Calculated properties

r²SCAN+rVV10 gives a single Cu adatom at an A step (with a square microfacet), with Ni in every second site of its edge, of Cu(111) (remark: the added element's arrangement is assumed) a distance to the nearest Cu atom (at the step's foot) of 2.37 Å, a Bader charge (at the step's foot) of 0.02 e and a magnitude of its Hirshfeld spin moment (at the step's foot) of 0.00 μB.